First-principles data

Task: estimate the r2SCAN+U result for MgAlVO4 (magnesium aluminum vanadium oxide) in P41 (element: Li).
Answer: avg. E_bind of interstitial Li 1.21 eV per atom, average Li intercalation voltage 1.21 V, volume expansion upon Li insertion 1.3 %, lithium uptake in atoms per formula unit 1 and energy above competing phases after full Li insertion 36 meV per atom

Q: What does r2SCAN+U give for CaMnF6 in R-3 (element: Li)?
A: The avg. E_bind of interstitial Li is 4.26 eV per atom, the average Li intercalation voltage is 4.26 V, the volume expansion upon Li insertion is 6.3 %, the lithium uptake in atoms per formula unit is 1 and the energy above competing phases after full Li insertion is 53 meV per atom.

Q: What does r2SCAN+U give for FeCr2O7 (iron chromium oxide) in C2 (element: Li)?
A: The mean binding energy of Li in the voids is 3.98 eV per atom, the mean voltage on filling with Li is 3.98 V, the swelling on filling with Li is -3.5 %, the energy above rivals once filled with Li is 69 meV per atom and the mean voltage of filling it with Li is 3.98 V.

Q: What does r2SCAN give for BaNi2Ge2O8 in P-1 (element: Li)?
A: The mean binding energy of Li in the voids is 3.44 eV per atom, the mean voltage on filling with Li is 3.44 V, the swelling on filling with Li is -0.5 %, the energy above rivals once filled with Li is 27 meV per atom and the mean voltage of filling it with Li is 3.44 V.

Q: What does r2SCAN give for CrV2O7 (chromium vanadium oxide) in C2 (element: Li)?
A: The avg. E_bind of interstitial Li is 4.43 eV per atom, the average Li intercalation voltage is 4.43 V, the volume expansion upon Li insertion is 2.6 %, the lithium uptake in atoms per formula unit is 1 and the energy above competing phases after full Li insertion is -12 meV per atom.

Q: What does r2SCAN+U give for VF4 in P21/c (element: Li)?
A: The avg. E_bind of interstitial Li is 4.32 eV per atom, the average Li intercalation voltage is 4.32 V, the volume expansion upon Li insertion is 2.0 %, the lithium uptake in atoms per formula unit is 1 and the energy above competing phases after full Li insertion is -8 meV per atom.